Relaxed structures from a DFT study of interstitial C at the Si core of the Frank partial of vacancy type in SiC (P63mc)

They can include metastable forms and reference structures, such as a clean host or a free molecule. Learned potentials proposed many of the starting structures, and made any amorphous part.

The defect in the dipole's cell (C361Si360, charge +1, net moment 1 μB), relaxed in r2SCAN:
721
Lattice="15.9459 -19.0004 0.0069 16.0182 19.0004 0.1043 0 0 12.3107" pbc="T T T"
C 15.933 -9.071 0.032
Si 19.471 -8.438 0.047
C 14.195 -6.482 0.049
C 19.479 -6.551 0.066
Si 15.981 -5.928 0.065
Si 21.232 -5.874 0.071
C 16.029 -4.058 0.098
C 21.246 -4.013 0.087
C 10.709 -3.701 0.066
Si 17.791 -3.439 0.101
Si 12.548 -3.332 0.099
Si 22.981 -3.347 0.079
C 17.868 -1.566 0.136
C 23.092 -1.492 0.088
Si 16.128 -0.936 0.149
Si 21.335 -0.93 0.144
C 8.987 2.865 0.119
C 19.504 3.419 0.136
Si 26.529 3.532 0.123
Si 21.261 3.978 0.123
Si 16.031 4.055 0.143
C 26.593 5.379 0.108
C 10.686 5.603 0.114
Si 7.115 5.745 0.066
C 21.28 5.844 0.096
C 16.01 5.927 0.117
Si 12.455 6.37 0.115
Si 17.769 6.568 0.108
C 7.124 7.653 0.064
C 12.466 8.249 0.095
C 17.769 8.46 0.088
Si 10.657 8.676 0.086
Si 15.992 9.069 0.089
C 10.662 10.559 0.066
C 12.69 -1.508 0.178
Si 10.979 -0.867 0.23
C 16.127 0.929 0.179
C 21.368 0.914 0.225
Si 14.39 1.55 0.198
Si 19.579 1.551 0.182
C 14.294 3.409 0.155
Si 10.732 3.744 0.151
C 11.042 0.92 0.289
Si 9.223 1.026 0.396
Si 6.359 0.233 1.226
C 7.998 -3.311 1.408
Si 4.463 -2.305 1.424
C 4.496 -0.356 1.352
Si 0.813 0.319 1.446
C 25.338 0.424 1.358
C 16.78 -16.757 1.478
C 18.614 -14.201 1.523
C 13.232 -14.026 1.509
Si 15.031 -13.482 1.522
Si 20.404 -13.518 1.549
C 15.041 -11.565 1.547
C 9.722 -11.055 1.536
Si 13.289 -10.804 1.544
C 7.942 -8.37 1.506
Si 11.514 -8.133 1.544
C 6.165 -5.667 1.479
Si 7.97 -5.216 1.464
C 2.634 -2.905 1.454
Si 24.227 -1.111 1.531
Si 27.241 0.506 1.52
C 6.347 2.286 1.481
Si 2.665 2.878 1.474
C 20.399 -11.588 1.574
Si 18.605 -10.997 1.563
C 18.596 -9.098 1.58
C 13.266 -8.917 1.559
C 23.925 -8.749 1.6
Si 16.828 -8.456 1.577
Si 22.117 -8.31 1.595
C 16.843 -6.567 1.601
C 22.119 -6.442 1.607
C 11.519 -6.254 1.558
Si 18.608 -5.939 1.609
Si 13.339 -5.825 1.591
Si 23.869 -5.725 1.606
C 18.644 -4.066 1.633
C 13.397 -3.978 1.634
C 23.853 -3.909 1.605
Si 15.18 -3.416 1.642
Si 20.391 -3.409 1.634
Si 9.817 -3.005 1.608
Si 25.498 -2.983 1.597
C 29.147 -2.999 1.611
C 30.929 -0.324 1.576
C 27.37 2.55 1.573
Si 29.189 3.036 1.593
Si 8.037 3.308 1.632
Si 23.873 3.829 1.602
C 8.026 5.217 1.617
C 23.926 5.673 1.608
C 18.642 5.928 1.647
Si 9.774 6.094 1.644
Si 25.738 6.067 1.641
Si 20.414 6.507 1.634
C 9.795 7.978 1.627
Si 7.98 8.371 1.605
C 15.122 8.417 1.631
C 20.418 8.39 1.619
Si 23.986 8.747 1.618
Si 13.327 8.932 1.63
Si 18.655 9.074 1.623
C 13.32 10.832 1.612
C 18.644 10.973 1.608
Si 11.51 11.289 1.603
Si 22.201 11.425 1.604
Si 16.861 11.623 1.607
C 11.499 13.209 1.591
C 16.847 13.546 1.591
Si 13.236 14.045 1.603
Si 18.644 14.17 1.582
Si 14.997 16.727 1.579
C 15.274 -1.553 1.685
C 20.476 -1.544 1.674
Si 13.547 -0.914 1.715
Si 18.723 -0.939 1.678
C 13.567 0.927 1.745
C 18.723 0.927 1.712
Si 16.971 1.562 1.707
C 11.678 3.321 1.701
C 16.9 3.437 1.681
C 22.097 3.361 1.678
Si 13.408 3.988 1.689
Si 18.645 4.053 1.673
C 13.37 5.838 1.657
Si 15.123 6.532 1.651
C 9.948 -1.175 1.798
Si 11.827 1.507 1.801
Si 22.204 1.516 1.844
C 8.764 -0.066 2.044
C 7.283 -0.557 2.613
Si 24.497 1.276 2.827
Si 7.183 -2.506 2.903
Si 3.574 0.306 2.926
C 14.042 -16.691 3.021
Si 15.875 -16.096 3.025
Si 8.847 -7.835 3.045
C 8.833 -5.939 3.021
Si 5.315 -4.944 3.011
C 5.348 -3 2.972
C 1.728 -0.329 2.971
C 3.584 2.237 3.005
Si 5.404 2.909 3.029
C 15.911 -14.172 3.055
Si 17.711 -13.555 3.067
Si 12.379 -13.284 3.056
C 17.715 -11.637 3.096
C 12.381 -11.372 3.075
Si 15.942 -10.966 3.091
Si 21.262 -10.888 3.122
Si 10.636 -10.544 3.073
C 15.934 -9.072 3.11
C 21.251 -8.999 3.128
C 10.602 -8.659 3.078
Si 14.178 -8.358 3.104
Si 19.472 -8.437 3.125
Si 24.799 -8.05 3.143
C 14.195 -6.482 3.128
C 19.481 -6.548 3.144
C 24.804 -6.179 3.142
Si 15.981 -5.928 3.143
Si 21.235 -5.87 3.147
Si 10.661 -5.562 3.096
Si 26.524 -5.278 3.139
C 10.709 -3.7 3.143
Si 22.994 -3.322 3.135
C 26.497 -3.342 3.133
Si 28.172 -2.361 3.12
C 23.162 -1.42 3.109
C 28.089 -0.272 3.078
Si 29.979 0.354 3.103
C 24.704 3.096 3.104
Si 26.544 3.339 3.137
C 5.38 4.871 3.081
Si 7.115 5.745 3.144
Si 23.065 6.346 3.149
C 7.124 7.652 3.142
C 10.664 10.556 3.144
C 21.303 10.852 3.144
C 15.978 10.971 3.149
Si 14.18 11.533 3.15
Si 19.539 11.586 3.143
C 14.159 13.468 3.139
C 19.532 13.506 3.124
Si 15.938 14.172 3.13
C 15.917 16.104 3.116
Si 17.739 16.745 3.097
C 16.029 -4.058 3.175
C 21.254 -4.001 3.163
Si 17.791 -3.438 3.177
Si 12.548 -3.331 3.176
C 17.866 -1.565 3.21
Si 16.127 -0.935 3.224
Si 21.359 -0.915 3.209
C 16.13 0.93 3.245
C 8.986 2.865 3.196
C 14.293 3.409 3.23
C 19.492 3.422 3.217
Si 10.732 3.744 3.228
Si 21.244 3.994 3.208
Si 16.03 4.054 3.216
C 26.597 5.264 3.152
C 10.686 5.602 3.191
C 16.009 5.927 3.192
C 21.272 5.855 3.178
Si 12.455 6.369 3.192
Si 17.768 6.569 3.183
C 12.467 8.246 3.172
C 23.071 8.218 3.154
C 17.768 8.46 3.164
Si 10.659 8.674 3.164
Si 21.317 8.964 3.156
Si 15.992 9.069 3.166
C 12.689 -1.507 3.255
Si 10.978 -0.867 3.307
C 21.288 0.917 3.335
Si 14.391 1.55 3.27
Si 19.546 1.552 3.269
C 11.041 0.92 3.365
Si 9.222 1.026 3.473
Si 6.359 0.234 4.303
C 4.497 -0.356 4.429
Si 7.971 -5.216 4.542
C 7.999 -3.312 4.486
C 2.636 -2.905 4.53
Si 4.463 -2.305 4.501
Si 0.795 0.322 4.518
C 25.257 0.461 4.453
C 16.779 -16.755 4.558
C 18.614 -14.201 4.602
C 13.228 -14.034 4.589
Si 15.028 -13.485 4.598
Si 20.404 -13.519 4.627
C 15.038 -11.568 4.624
C 9.726 -11.087 4.604
Si 18.606 -10.997 4.641
Si 13.284 -10.815 4.619
C 13.265 -8.924 4.635
C 7.945 -8.375 4.582
Si 11.515 -8.132 4.621
C 11.52 -6.254 4.636
C 6.166 -5.669 4.557
Si 24.226 -1.108 4.624
C 30.896 -0.312 4.641
Si 27.185 0.533 4.589
C 6.347 2.286 4.559
Si 2.664 2.878 4.553
Si 14.98 16.745 4.648
C 20.399 -11.59 4.652
C 18.596 -9.098 4.658
C 23.923 -8.753 4.679
Si 16.829 -8.456 4.655
Si 22.117 -8.311 4.672
C 16.843 -6.567 4.678
C 22.118 -6.441 4.683
Si 18.608 -5.939 4.686
Si 13.339 -5.825 4.668
Si 23.866 -5.719 4.677
C 18.644 -4.065 4.71
C 13.397 -3.977 4.711
C 23.845 -3.896 4.675
Si 15.179 -3.415 4.718
Si 20.393 -3.407 4.708
Si 9.817 -3.005 4.686
Si 25.497 -2.981 4.674
C 29.117 -2.946 4.662
C 20.486 -1.546 4.737
Si 18.724 -0.939 4.749
C 27.363 2.524 4.666
Si 29.186 3.03 4.67
Si 8.037 3.308 4.71
Si 23.872 3.803 4.66
Si 18.631 4.058 4.748
C 8.026 5.217 4.696
C 23.928 5.652 4.674
C 13.37 5.837 4.735
C 18.635 5.932 4.725
Si 25.748 6.015 4.693
Si 9.775 6.093 4.722
Si 15.124 6.531 4.728
Si 20.405 6.518 4.71
C 9.795 7.977 4.705
Si 7.98 8.368 4.683
C 15.123 8.416 4.709
C 20.413 8.397 4.696
Si 23.99 8.739 4.691
Si 13.328 8.929 4.707
Si 18.652 9.077 4.7
C 13.319 10.827 4.688
C 18.643 10.974 4.685
Si 11.512 11.287 4.682
Si 22.202 11.422 4.681
Si 16.861 11.624 4.684
C 11.499 13.206 4.671
C 16.849 13.546 4.667
Si 13.224 14.067 4.668
Si 18.645 14.169 4.659
C 15.271 -1.552 4.76
Si 13.546 -0.913 4.79
C 13.567 0.928 4.819
C 18.687 0.926 4.791
Si 16.951 1.562 4.785
C 11.678 3.321 4.778
C 16.889 3.438 4.758
C 22.086 3.364 4.752
Si 13.408 3.987 4.765
C 9.949 -1.175 4.876
Si 11.827 1.507 4.877
Si 22.153 1.519 4.924
C 8.765 -0.066 5.122
C 7.284 -0.556 5.69
Si 24.455 1.272 5.944
C 5.349 -3.001 6.05
Si 7.183 -2.506 5.981
C 1.725 -0.329 6.041
Si 3.573 0.305 6.001
C 14.033 -16.694 6.103
Si 15.87 -16.098 6.103
C 15.907 -14.174 6.133
Si 17.709 -13.556 6.144
Si 12.375 -13.292 6.132
Si 10.634 -10.551 6.142
Si 8.847 -7.837 6.121
C 8.833 -5.94 6.099
Si 5.316 -4.944 6.088
C 3.584 2.236 6.083
Si 5.404 2.909 6.107
C 17.713 -11.638 6.173
C 12.378 -11.378 6.154
Si 15.94 -10.968 6.168
Si 21.262 -10.888 6.199
C 15.933 -9.073 6.187
C 21.251 -8.999 6.206
C 10.601 -8.664 6.151
Si 14.178 -8.36 6.18
Si 19.471 -8.437 6.203
Si 24.799 -8.05 6.217
C 14.195 -6.484 6.204
C 19.479 -6.549 6.222
C 24.803 -6.18 6.213
Si 15.98 -5.928 6.22
Si 21.234 -5.872 6.224
Si 10.662 -5.562 6.174
Si 26.521 -5.279 6.215
C 21.25 -4.005 6.239
C 10.709 -3.7 6.221
Si 22.987 -3.324 6.21
C 26.492 -3.345 6.212
Si 28.159 -2.356 6.193
C 23.146 -1.421 6.189
C 28.04 -0.271 6.165
Si 29.956 0.354 6.174
C 24.686 3.093 6.186
Si 26.53 3.327 6.21
C 5.379 4.87 6.159
C 26.593 5.252 6.23
Si 7.115 5.745 6.222
C 21.265 5.867 6.248
Si 23.062 6.348 6.215
C 7.124 7.652 6.22
C 23.071 8.219 6.225
C 17.768 8.461 6.243
Si 10.659 8.674 6.242
Si 21.316 8.964 6.232
Si 15.991 9.07 6.244
C 10.664 10.556 6.222
C 21.303 10.852 6.222
C 15.977 10.971 6.226
Si 14.179 11.533 6.22
Si 19.539 11.586 6.22
C 14.157 13.47 6.201
C 19.532 13.506 6.201
Si 15.937 14.173 6.2
C 15.914 16.105 6.181
Si 17.737 16.744 6.169
C 16.027 -4.058 6.252
Si 17.788 -3.439 6.253
Si 12.548 -3.331 6.254
C 17.86 -1.567 6.28
C 12.69 -1.506 6.333
Si 16.122 -0.934 6.298
Si 21.342 -0.918 6.281
C 16.115 0.93 6.324
Si 14.382 1.551 6.349
Si 19.508 1.554 6.338
C 8.987 2.865 6.274
C 14.29 3.409 6.309
C 19.477 3.426 6.289
Si 10.733 3.744 6.306
Si 21.225 4.012 6.274
Si 16.026 4.056 6.296
C 10.686 5.602 6.269
C 16.008 5.928 6.271
Si 12.456 6.368 6.27
Si 17.766 6.571 6.262
C 12.467 8.246 6.25
Si 10.98 -0.867 6.385
C 11.044 0.921 6.443
C 21.238 0.914 6.398
Si 9.224 1.026 6.551
Si 6.359 0.233 7.38
C 4.496 -0.357 7.505
C 16.776 -16.758 7.636
C 6.166 -5.669 7.635
Si 7.971 -5.216 7.62
C 7.999 -3.312 7.563
C 2.634 -2.905 7.605
Si 4.463 -2.305 7.577
Si 0.804 0.319 7.588
C 25.219 0.452 7.615
C 6.348 2.286 7.636
Si 2.664 2.877 7.631
C 18.612 -14.202 7.68
C 13.222 -14.039 7.67
Si 15.024 -13.488 7.675
Si 20.404 -13.519 7.705
C 15.036 -11.57 7.701
C 20.398 -11.589 7.731
C 9.723 -11.072 7.675
Si 18.605 -10.998 7.718
Si 13.284 -10.813 7.695
C 18.596 -9.099 7.736
C 13.264 -8.923 7.711
Si 16.828 -8.457 7.732
C 7.943 -8.374 7.659
Si 22.116 -8.311 7.749
Si 11.514 -8.134 7.696
C 11.52 -6.255 7.712
Si 13.339 -5.825 7.745
Si 23.866 -5.725 7.749
C 23.845 -3.909 7.745
Si 25.489 -2.983 7.747
C 29.136 -2.988 7.712
Si 24.194 -1.123 7.717
C 30.905 -0.322 7.702
Si 27.151 0.523 7.695
Si 29.174 3.023 7.749
Si 23.845 3.836 7.72
C 23.919 5.675 7.742
C 16.847 13.546 7.742
Si 13.232 14.049 7.732
Si 18.644 14.169 7.735
Si 14.988 16.729 7.715
C 23.924 -8.749 7.757
C 16.841 -6.569 7.756
C 22.117 -6.443 7.761
Si 18.606 -5.941 7.764
C 18.638 -4.069 7.787
C 13.397 -3.977 7.788
Si 15.18 -3.415 7.797
Si 20.384 -3.415 7.781
Si 9.818 -3.005 7.763
C 15.275 -1.551 7.84
C 20.455 -1.555 7.798
Si 18.704 -0.938 7.821
C 27.348 2.518 7.766
Si 8.037 3.307 7.787
C 16.888 3.439 7.838
C 22.059 3.395 7.808
Si 13.408 3.988 7.845
Si 18.631 4.059 7.828
C 8.026 5.217 7.773
C 13.37 5.838 7.814
C 18.637 5.933 7.804
Si 25.737 6.042 7.755
Si 9.775 6.093 7.8
Si 15.123 6.531 7.808
Si 20.408 6.515 7.792
C 9.795 7.978 7.783
Si 7.98 8.371 7.761
C 15.123 8.417 7.787
C 20.416 8.396 7.776
Si 23.987 8.741 7.766
Si 13.328 8.931 7.785
Si 18.653 9.076 7.779
C 13.319 10.831 7.764
C 18.643 10.974 7.763
Si 11.51 11.289 7.76
Si 22.201 11.423 7.759
Si 16.861 11.623 7.76
C 11.497 13.209 7.751
Si 13.548 -0.913 7.87
C 13.568 0.928 7.902
C 18.664 0.927 7.865
Si 22.086 1.549 7.942
Si 16.937 1.563 7.863
C 11.678 3.321 7.857
C 9.949 -1.175 7.954
Si 11.828 1.507 7.957
C 8.765 -0.066 8.2
C 7.283 -0.557 8.768
Si 24.262 1.365 8.948
C 5.348 -3.001 9.127
Si 7.183 -2.506 9.058
C 1.727 -0.33 9.117
Si 3.575 0.305 9.077
Si 15.87 -16.102 9.183
C 15.903 -14.178 9.211
Si 17.708 -13.558 9.222
Si 12.373 -13.274 9.206
C 17.712 -11.64 9.25
C 12.381 -11.366 9.233
Si 15.94 -10.967 9.244
Si 10.633 -10.546 9.218
C 10.6 -8.661 9.228
Si 8.845 -7.836 9.198
C 8.833 -5.94 9.176
Si 5.315 -4.944 9.166
Si 28.208 -2.446 9.24
C 23.071 -1.487 9.224
C 28.132 -0.432 9.17
Si 30.027 0.331 9.246
C 3.585 2.236 9.16
Si 5.405 2.909 9.184
C 24.67 3.14 9.235
Si 26.487 3.426 9.24
C 5.38 4.87 9.236
Si 17.739 16.743 9.246
Si 21.262 -10.885 9.278
C 15.933 -9.073 9.264
C 21.252 -8.995 9.286
Si 14.178 -8.358 9.256
Si 19.47 -8.439 9.281
Si 24.797 -8.044 9.298
C 19.477 -6.552 9.301
C 14.195 -6.482 9.281
C 24.801 -6.168 9.295
Si 15.98 -5.928 9.297
Si 21.23 -5.875 9.301
Si 10.661 -5.563 9.251
Si 26.518 -5.275 9.297
C 16.028 -4.058 9.33
C 21.24 -4.014 9.317
C 10.709 -3.701 9.298
Si 17.789 -3.439 9.333
Si 12.548 -3.331 9.332
Si 22.971 -3.345 9.272
C 26.493 -3.328 9.29
Si 21.298 -0.928 9.332
C 30.035 2.287 9.288
C 26.582 5.311 9.291
C 10.686 5.602 9.347
Si 7.115 5.745 9.299
C 21.271 5.858 9.336
Si 23.065 6.347 9.3
Si 12.455 6.37 9.348
Si 17.768 6.569 9.342
C 7.124 7.653 9.298
C 12.466 8.248 9.328
C 23.073 8.218 9.306
C 17.769 8.46 9.322
Si 10.657 8.675 9.319
Si 21.317 8.964 9.312
Si 15.992 9.069 9.322
C 10.662 10.559 9.3
C 21.303 10.852 9.301
C 15.978 10.971 9.303
Si 14.18 11.532 9.299
Si 19.539 11.586 9.298
C 14.158 13.469 9.279
C 19.531 13.506 9.279
Si 15.938 14.169 9.278
C 15.915 16.101 9.258
C 17.865 -1.565 9.366
C 12.691 -1.507 9.412
Si 16.126 -0.934 9.381
C 16.123 0.931 9.413
C 21.204 0.908 9.435
Si 14.387 1.551 9.432
Si 19.494 1.553 9.406
C 8.987 2.865 9.352
C 14.292 3.409 9.389
C 19.483 3.425 9.37
Si 10.733 3.744 9.384
Si 21.238 3.999 9.358
Si 16.029 4.055 9.377
C 16.009 5.927 9.35
Si 10.98 -0.867 9.463
C 11.043 0.921 9.522
Si 9.223 1.026 9.629
Si 6.359 0.233 10.457
C 7.999 -3.312 10.641
C 4.496 -0.357 10.583
C 16.78 -16.76 10.712
C 13.22 -14.022 10.746
C 7.943 -8.372 10.737
C 6.165 -5.668 10.712
Si 7.97 -5.216 10.697
C 2.633 -2.905 10.684
Si 4.462 -2.305 10.656
Si 0.817 0.317 10.669
C 23.893 0.78 10.718
C 6.348 2.286 10.714
Si 2.667 2.878 10.708
C 18.613 -14.202 10.756
Si 15.026 -13.481 10.753
Si 20.404 -13.519 10.782
C 15.039 -11.566 10.779
C 20.398 -11.589 10.807
C 9.723 -11.063 10.757
Si 18.604 -10.999 10.796
Si 13.288 -10.802 10.772
C 18.595 -9.1 10.813
C 13.266 -8.916 10.788
C 23.925 -8.748 10.834
Si 16.827 -8.456 10.809
Si 22.122 -8.301 10.827
Si 11.513 -8.133 10.774
C 16.841 -6.567 10.833
C 22.129 -6.423 10.839
C 11.519 -6.254 10.79
Si 18.606 -5.94 10.842
Si 13.339 -5.825 10.823
Si 23.882 -5.687 10.832
C 23.868 -3.836 10.829
Si 9.817 -3.006 10.841
C 29.138 -2.989 10.811
Si 25.519 -2.878 10.828
Si 23.922 -1.036 10.802
C 30.926 -0.33 10.789
Si 27.502 0.001 10.798
Si 29.173 3.05 10.827
Si 23.873 3.819 10.82
C 23.924 5.664 10.834
Si 25.737 6.055 10.848
Si 7.98 8.371 10.838
Si 23.987 8.745 10.847
C 13.32 10.831 10.843
C 18.644 10.974 10.841
Si 11.511 11.288 10.836
Si 22.201 11.424 10.837
Si 16.861 11.623 10.839
C 11.499 13.206 10.825
C 16.846 13.546 10.821
Si 13.235 14.043 10.82
Si 18.643 14.169 10.814
Si 14.997 16.721 10.799
C 18.642 -4.066 10.866
C 13.397 -3.978 10.866
Si 15.18 -3.416 10.875
Si 20.39 -3.412 10.865
C 15.275 -1.552 10.919
C 20.477 -1.547 10.897
Si 13.548 -0.913 10.949
Si 18.719 -0.939 10.91
Si 22.134 1.467 10.937
C 27.27 2.786 10.862
Si 8.037 3.308 10.865
C 11.678 3.321 10.935
C 22.105 3.327 10.887
C 16.896 3.437 10.918
Si 13.409 3.988 10.924
Si 18.639 4.055 10.909
C 8.026 5.218 10.851
C 13.37 5.839 10.892
C 18.64 5.93 10.884
Si 9.774 6.094 10.878
Si 15.124 6.532 10.886
Si 20.412 6.512 10.873
C 9.794 7.979 10.86
C 15.123 8.417 10.865
C 20.417 8.393 10.855
Si 13.328 8.932 10.863
Si 18.655 9.075 10.857
C 9.949 -1.175 11.032
C 13.568 0.927 10.981
C 18.7 0.927 10.961
Si 11.828 1.507 11.036
Si 16.958 1.562 10.952
C 26.594 1.483 11.085
C 8.764 -0.066 11.277
C 7.283 -0.557 11.845
Si 7.182 -2.506 12.136
Si 25.002 1.388 12.066
Si 5.314 -4.943 12.244
C 5.347 -3 12.205
C 1.73 -0.33 12.2
Si 3.576 0.305 12.157
C 3.585 2.236 12.238
Si 15.872 -16.102 12.255
C 15.905 -14.177 12.286
Si 17.71 -13.558 12.299
Si 12.389 -13.25 12.296
C 17.713 -11.639 12.328
C 12.391 -11.35 12.309
Si 15.941 -10.965 12.323
Si 10.634 -10.543 12.303
C 10.6 -8.659 12.308
Si 14.178 -8.357 12.336
Si 8.845 -7.835 12.277
C 8.833 -5.939 12.254
Si 10.661 -5.562 12.329
Si 30.047 0.319 12.347
Si 5.405 2.909 12.262
C 5.38 4.871 12.314
C 15.917 16.101 12.344
Si 17.74 16.743 12.328
Si 21.263 -10.885 12.353
C 21.252 -8.994 12.359
Si 24.798 -8.044 12.371
C 24.802 -6.167 12.369
Si 26.521 -5.274 12.366
C 26.501 -3.327 12.361
Si 28.228 -2.454 12.389
C 28.207 -0.468 12.4
C 30.039 2.285 12.354
C 24.703 3.166 12.372
Si 23.069 6.347 12.383
C 23.074 8.219 12.386
Si 21.318 8.964 12.39
C 21.304 10.853 12.378
C 15.979 10.971 12.382
Si 14.18 11.532 12.38
Si 19.539 11.586 12.376
C 14.158 13.469 12.367
C 19.53 13.506 12.357
Si 15.938 14.169 12.36
